Simulation summary

B out-diffusion at Si-terminated CoSi2(111), 2.0 B atoms/nm², from the most stable subsurface site within 2.58 Å of the surface to the most stable surface site
functional: RPBE + harmonic transition-state theory on rescaled rev-vdW-DF2 geometries and vibrations
remark: not checked against measurements; the thin clean slab is slightly more stable with its upper planes slid; metastable, as a structure with a displaced host atom lies over 1 eV lower
log10 of the rate coefficient in 1/s at 200 °C: 9.4
log10 of the rate coefficient in 1/s at 300 °C: 10.0
log10 of the rate coefficient in 1/s at 400 °C: 10.5

O diffusion toward the bulk at the Cu(100) surface, 1.7 × 10¹⁴ O atoms/cm², from the preferred adsorption site to the preferred site up to 2.15 Å below the surface
functional: BEEF-vdW + harmonic transition-state theory on rescaled rev-vdW-DF2 geometries and vibrations
log10 of the rate coefficient in 1/s at 200 °C: -10.3
log10 of the rate coefficient in 1/s at 300 °C: -6.3
log10 of the rate coefficient in 1/s at 400 °C: -3.4

nitrogen outdiffusion at the molybdenum (110) surface, N overlayer of areal density 10.7 nm⁻² (6 atoms per cell), most weakly held atom rising from its optimal site 2.15 to 4.3 Å beneath the surface to its optimal site no more than 2.15 Å beneath it, remainder left adsorbed
functional: RPBE + harmonic transition-state theory on rescaled rev-vdW-DF2 geometries and vibrations
remark: not checked against measurements; a whole plane shifted sideways, so it may depend on the slab's size
log10 of the rate coefficient in 1/s at 200 °C: 3.1
log10 of the rate coefficient in 1/s at 300 °C: 4.8
log10 of the rate coefficient in 1/s at 400 °C: 6.1

borophosphosilicate glass with a 3:2:14 molar ratio of boron to phosphorus to silicon (model composition Si28B6P4O75), reaction P-O + HF → P-F + H-O of one molecule with one P-O bond, single representative site, bond length 1.56 Å, bond angle 134° at the leaving O, nearest neighbors 4 O for the attacked P and 1 P and 1 Si for the leaving O
functional: transition-state theory on r2SCAN+rVV10
remark: not checked against measurements; the glass is a bond-switching model; may be several orders of magnitude too high; the highest of 2 saddles; the H passes by way of another atom; a higher saddle may lie on the way; no tunnelling or back reaction
log10 of the rate constant in s⁻¹ from the pre-reaction complex at 25 °C: -10.3
base-10 logarithm of the per-bond reaction rate in s⁻¹ under equilibrium with the gas phase (p = 1 bar, T = 25 °C): -10.3

C diffusion into the Al/Sc-terminated Al3Sc(111) surface, carbon at 1.1 atoms per nm², moving from its lowest energy minimum at depths up to 2.15 Å to its lowest at depths of 2.15 to 4.3 Å
functional: rev-vdW-DF2 + harmonic transition-state theory
remark: not checked against measurements
log10 of the rate coefficient in 1/s at 200 °C: -7.9
log10 of the rate coefficient in 1/s at 300 °C: -4.2
log10 of the rate coefficient in 1/s at 400 °C: -1.6

a-SiCN:H with 39 at.% H (modeled as Si36N22C28H54), reaction Si-H + CH3OH → Si-OCH3 + H2 of one molecule with one Si-H bond, at one 1.49 Å bond picked for a low product, with the attacked Si bonded to 1 H, 1 N and 2 C, and the leaving H to 1 Si
functional: transition-state theory on r2SCAN+rVV10
remark: not checked against measurements; the glass is a bond-switching model; may be several orders of magnitude too high; no tunnelling or back reaction
log10 of the rate constant in s⁻¹ from the pre-reaction complex at 25 °C: -15.6
base-10 logarithm of the per-bond reaction rate in s⁻¹ under equilibrium with the gas phase (p = 1 bar, T = 25 °C): -15.6

a-SiO2 with OH:Si = 1:6 (Si36O75H6 cell), reaction Si-O + H2 → Si-H + H-O of one molecule with one Si-O bond, for cleavage of one 1.64 Å bond selected for a low transition-state energy, where the attacked Si has 4 O neighbors and the departing O has 2 Si neighbors, with an Si–O–Si angle of 120°
functional: transition-state theory on r2SCAN+rVV10
remark: not checked against measurements; the glass is a bond-switching model; may be several orders of magnitude too high; no tunnelling or back reaction
log10 of the rate constant in s⁻¹ from the pre-reaction complex at 25 °C: -27.9
base-10 logarithm of the per-bond reaction rate in s⁻¹ under equilibrium with the gas phase (p = 1 bar, T = 25 °C): -30.2

a-SiBCN containing 8 at.% H (Si28B24N54C8H10 cell), reaction B-C + NH3 → B-NH2 + H-C of one molecule with one B-C bond, for one typical 1.55 Å bond joining the target B (neighbors: 2 N, 1 C) to the leaving C (neighbors: 2 B, 2 Si, angles to this bond 99°, 111° and 118°)
functional: transition-state theory on r2SCAN+rVV10
remark: not checked against measurements; the glass is a bond-switching model; other bonds change too; this glass's gap and easiest reactions may be those of defects; includes the molecule's move from another atom, where it may react more easily; no tunnelling or back reaction
log10 of the rate constant in s⁻¹ from the pre-reaction complex at 400 °C: -7.4
log10 of the rate constant in s⁻¹ from the pre-reaction complex at 900 °C: 1.4

outward diffusion of N at the Ru(10-10) surface, 1.4 N atoms/nm², from its most stable site up to 2.15 Å deep to that on the surface
functional: RPBE + harmonic transition-state theory on rescaled rev-vdW-DF2 geometries and vibrations
remark: almost no barrier, so only a formal rate
log10 of the rate coefficient in 1/s at 200 °C: 13.0
log10 of the rate coefficient in 1/s at 300 °C: 13.0
log10 of the rate coefficient in 1/s at 400 °C: 13.0